- Si(001)-(2×1) surface terminated with hydrogen except at the reaction site, band of the Ge-Si stretch of SiH3 bonded to Ge (mixed with the motion of the slab's own bonds; one mode per cell) at the reacting site after the step SiH4(g) → SiH3* + H* (at the two atoms of one dimer (bare Si and bare Ge)), in-plane cell area of 2.4 nm²: PBEsol (remark: not checked against measurements; the product may have lower forms; rough, from few k-points) IR intensity per cell summed over both in-plane directions 0.8 km/mol